Calculated properties

rev-vdW-DF2 run on clean Ni(111) single-crystal surface, ordered monolayer of the sulfonic acid C6H6O3S (R-SO3H → RSO3* + ½ H2, R = phenyl), packing density 3.21 molecules/nm², 1 per supercell (remark: this kind of calculation missed its lab check; such changes were mostly too negative) finished: work function shift ΔΦ on coating = -0.68 eV
r2SCAN+rVV10 on rev-vdW-DF2 geometries run on clean Pt(111) single-crystal surface, ordered monolayer of the carboxylic acid C12H24O3 (R-COOH → RCOO* + ½ H2, R = 11-hydroxyundecyl), packing density 3.75 molecules/nm², 1 per supercell (remark: this kind of calculation missed its lab check; such changes were mostly too negative) finished: work function shift ΔΦ on coating = -1.70 eV
optB88-vdW on rev-vdW-DF2 geometries run on clean Rh(111) single-crystal surface, ordered monolayer of the phosphonic acid C6H6F9O3P (R-PO(OH)2 → RPO3H* + ½ H2, R = 1H,1H,2H,2H-perfluorohexyl), packing density 2.3 molecules/nm², 1 per supercell (remark: this kind of calculation missed its lab check; such changes were mostly too negative; noisy by about 0.05 eV) finished: work function shift ΔΦ on coating = -0.51 eV
optB88-vdW on rev-vdW-DF2 geometries run on pristine α-Al2O3(1-102), ordered monolayer of the thiol C10H5F17S (R-SH → RS* + H*, R = 1H,1H,2H,2H-perfluorodecyl, H* on a surface anion), packing density 2.05 molecules/nm², 1 per supercell (remark: this kind of calculation missed its lab check; such changes were mostly too negative) finished: work function change upon coating (vacuum level shift, no band bending) = 0.02 eV
optB88-vdW on rev-vdW-DF2 geometries run on bare Ir(111), ordered monolayer of the thiol C2H6S (R-SH → RS* + ½ H2, R = ethyl), 5.24 molecules per nm², 1 per cell (remark: this kind of calculation missed its lab check; such changes were mostly too negative; noisy by about 0.05 eV) finished: work function shift ΔΦ on coating = -2.21 eV
BEEF-vdW on rev-vdW-DF2 geometries run on clean Al(111) single-crystal surface, ordered monolayer of the alkyne C8H6 (R-C≡CH → RCC* + ½ H2, R = phenyl), packing density 4.15 molecules/nm², 2 per supercell (remark: this kind of calculation missed its lab check; such changes were mostly too negative; a thicker slab binds a little more weakly) finished: work function shift ΔΦ on coating = -0.78 eV
r2SCAN+rVV10 on rev-vdW-DF2 geometries run on clean AlN(10-10) surface, ordered monolayer of the phosphonic acid C12H24F3O3P (R-PO(OH)2 → RPO3H* + H*, R = 12,12,12-trifluorododecyl, H* on a surface anion), packing density 2.59 molecules/nm², 2 per supercell (remark: this kind of calculation missed its lab check; such changes were mostly too negative; protons moved, so the layer isn't quite the equation's product) finished: work function change upon coating (vacuum level shift, no band bending) = 1.59 eV
rev-vdW-DF2 run on pristine Ta-terminated θ-TaN (0001) surface, ordered monolayer of the phosphonic acid C6H7O3P (R-PO(OH)2 → RPO3H* + ½ H2, R = phenyl), packing density 4.48 molecules/nm², 2 per supercell (remark: this kind of calculation missed its lab check; such changes were mostly too negative; a packing with broken molecules is lower, so the layer may not last) finished: work function shift ΔΦ on coating = -3.25 eV
r2SCAN+rVV10 on rev-vdW-DF2 geometries run on clean Ag(111) single-crystal surface, ordered monolayer of the phosphonic acid C11H26NO3P (R-PO(OH)2 → RPO3H* + ½ H2, R = 11-aminoundecyl), packing density 4.63 molecules/nm², 1 per supercell (remark: this kind of calculation missed its lab check; such changes were mostly too negative) finished: work function shift ΔΦ on coating = -1.60 eV
r2SCAN+rVV10 on rev-vdW-DF2 geometries run on bare rutile SnO2(110), ordered monolayer of the carboxylic acid C7H5F9O2 (R-COOH → RCOO* + H*, R = 1H,1H,2H,2H-perfluorohexyl, H* on a surface anion), 2.33 molecules per nm², 1 per cell (remark: this kind of calculation missed its lab check; sensitive to the slab's thickness; such changes were mostly too negative) finished: work function change upon coating (vacuum level shift, no band bending) = -0.87 eV
rev-vdW-DF2 run on bare TiN(100), ordered monolayer of the amine C4H11N (R-NH2 → RNH2*, R = butyl), 4.48 molecules per nm², 2 per cell (remark: this kind of calculation missed its lab check; such changes were mostly too negative; its size may be too small, as electrons can leak through the layer) finished: work function shift ΔΦ on coating = -1.47 eV
optB88-vdW on rev-vdW-DF2 geometries run on clean RuAl(110) surface, ordered monolayer of the alcohol C8H18O (R-OH → RO* + ½ H2, R = octyl), packing density 3.99 molecules/nm², 1 per supercell (remark: this kind of calculation missed its lab check; r2SCAN+rVV10's magnetism here may be an artefact; such changes were mostly too negative; noisy by about 0.05 eV) finished: work function shift ΔΦ on coating = -1.91 eV
BEEF-vdW on rev-vdW-DF2 geometries run on bare WC(0001), ending in W, ordered monolayer of the thiol C12H26S (R-SH → RS* + ½ H2, R = dodecyl), packing density 4.55 molecules/nm², 1 per supercell (remark: this kind of calculation missed its lab check; such changes were mostly too negative) finished: work function shift ΔΦ on coating = -2.21 eV
BEEF-vdW on rev-vdW-DF2 geometries run on clean GaN(10-10) surface, ordered monolayer of the phosphonic acid C11H23O3P (R-PO(OH)2 → RPO3H* + H*, R = undec-10-enyl, H* on a surface anion), packing density 2.43 molecules/nm², 2 per supercell (remark: this kind of calculation missed its lab check; such changes were mostly too negative; protons moved, so the layer isn't quite the equation's product) finished: work function change upon coating (vacuum level shift, no band bending) = 1.10 eV
rev-vdW-DF2 run on clean Ta(110) single-crystal surface, ordered monolayer of the thiol C11H24S (R-SH → RS* + ½ H2, R = undecyl), packing density 5.21 molecules/nm², 2 per supercell (remark: this kind of calculation missed its lab check; such changes were mostly too negative) finished: work function shift ΔΦ on coating = -2.50 eV
rev-vdW-DF2 run on clean ZrN(100) surface, ordered monolayer of the thiol C10H5F17S (R-SH → RS* + ½ H2, R = 1H,1H,2H,2H-perfluorodecyl), packing density 3.18 molecules/nm², 2 per supercell (remark: this kind of calculation missed its lab check; such changes were mostly too negative) finished: work function shift ΔΦ on coating = 2.05 eV
BEEF-vdW on rev-vdW-DF2 geometries run on clean Nb(110) single-crystal surface, ordered monolayer of the carboxylic acid C19H38O2 (R-COOH → RCOO* + ½ H2, R = octadecyl), packing density 5.21 molecules/nm², 2 per supercell (remark: this kind of calculation missed its lab check; such changes were mostly too negative; a carboxylate has bent over, and binds through its carbon too) finished: work function shift ΔΦ on coating = -0.98 eV
BEEF-vdW on rev-vdW-DF2 geometries run on bare rutile TiO2(110), ordered monolayer of the phosphonic acid C11H25O4P (R-PO(OH)2 → RPO3H* + H*, R = 11-hydroxyundecyl, H* on a surface anion), 2.61 molecules per nm², 1 per cell (remark: this kind of calculation missed its lab check; sensitive to the slab's thickness; such changes were mostly too negative) finished: work function change upon coating (vacuum level shift, no band bending) = -0.36 eV
r2SCAN+rVV10 on rev-vdW-DF2 geometries run on clean rutile GeO2 (110) surface, ordered monolayer of the carboxylic acid C13H26O2 (R-COOH → RCOO* + H*, R = dodecyl, H* on a surface anion), packing density 4.2 molecules/nm², 3 per supercell (remark: this kind of calculation missed its lab check; sensitive to the slab's thickness; such changes were mostly too negative; protons moved, so the layer isn't quite the equation's product) finished: work function change upon coating (vacuum level shift, no band bending) = -2.56 eV
optB88-vdW on rev-vdW-DF2 geometries run on clean Co(0001) single-crystal surface, ordered monolayer of the carboxylic acid C12H22O2 (R-COOH → RCOO* + ½ H2, R = undec-10-enyl), packing density 5.44 molecules/nm², 2 per supercell (remark: this kind of calculation missed its lab check; such changes were mostly too negative; noisy by about 0.05 eV) finished: work function shift ΔΦ on coating = -1.18 eV
r2SCAN+rVV10 on rev-vdW-DF2 geometries run on Si(111), with one OH on each top Si atom, ordered monolayer of the silanetriol C4H12O3Si (O-H* + R-Si(OH)3 → O-Si(OH)2R* + H2O, R = butyl), packing density 3.13 molecules/nm², 2 per supercell (remark: this kind of calculation missed its lab check; such changes were mostly too negative; the silanes aren't cross-linked) finished: work function change upon coating (vacuum level shift, no band bending) = 0.77 eV
r2SCAN+rVV10 on rev-vdW-DF2 geometries run on clean Au(111) single-crystal surface, ordered monolayer of C6H6O (R-OH → RO* + ½ H2, R = phenyl), packing density 3.92 molecules/nm², 2 per supercell (remark: this kind of calculation missed its lab check; such changes were mostly too negative; without the herringbone reconstruction) finished: work function shift ΔΦ on coating = -0.46 eV
rev-vdW-DF2 run on bare tetragonal SrTiO3(001), SrO-ended, ordered monolayer of the sulfonic acid C6H6O3S (R-SO3H → RSO3* + H*, R = phenyl, H* on a surface anion), 2.2 molecules per nm², 2 per cell (remark: this kind of calculation missed its lab check; such changes were mostly too negative) finished: work function change upon coating (vacuum level shift, no band bending) = 1.51 eV
optB88-vdW on rev-vdW-DF2 geometries run on clean Cu(100) single-crystal surface, ordered monolayer of the phosphonic acid C11H26NO3P (R-PO(OH)2 → RPO3H* + ½ H2, R = 11-aminoundecyl), packing density 5.26 molecules/nm², 2 per supercell (remark: this kind of calculation missed its lab check; such changes were mostly too negative; noisy by about 0.05 eV; a proton has passed between the heads, so the equation gives their average form) finished: work function shift ΔΦ on coating = -0.92 eV